compound  symmetry  case  functional  calculated band gap [eV]
MnPt4Pd3  I4/mmm  -  r2SCAN-L  0.00
C7H8S  P21  -  rVV10  3.41
ScTiPbN  P-3m1  P-3m1 order with 0% unlike pairs  HSE06  0.00
Co2Ni7  P-31m  -  OFR2  0.00